N12-SX gives Mg$_{8}$Au$_{3}$Sn$_{2}$ [Cmmm] a N(E) within ~0.4 eV of E$_{F}$ of 0.244 states/eV per atom.

GW (G0W0 from PBEsol) predicts that the (010) surface of InGaS2 [P21/m] (9.2 Å film) has a calculated E$_{g}$ (direct) of 2.945 eV.

HSE12s predicts that the (010) surface of K3Na2I5 [Immm] (10.3 Å film) has a calculated energy band gap of 4.80 eV.

HSE06 predicts that a C$_{N}$ center (next to 4 Sc and 2 Zr) in Sc$_{3}$ZrN$_{4}$ [Cmmm] (sublattice concentration 1/16) has a substitutional energy of 2.28 eV.

HSE06 predicts that the (10$\bar{1}$0) face of ScPd$_{4}$Ga$_{2}$Al [R$\bar{3}$m] (thickness t = 5.1 Å) has a WF of 4.21 eV.

TASK gives the (110) face of Ag$_{2}$Cr$_{2}$SnS$_{6}$ [C2/m] (thickness t = 10.3 Å) a highest spin magnetic moment among all atomic sites of 3.300 Bohr magnetons.

PBEsol predicts that the (010) face of CeCrS$_{3}$ [Pnma] (thickness t = 3.7 Å) has an electron affinity χ of 4.82 eV.

r²SCAN+SOC gives an Y$_{Ca}$ center (8-fold site) in Ca$_{2}$Ir$_{2}$GaSi [P4mm] (sublattice concentration 1/8) (remark: doubtful: it includes the strain energy of another functional's geometry) a substitutional energy of -0.35 eV.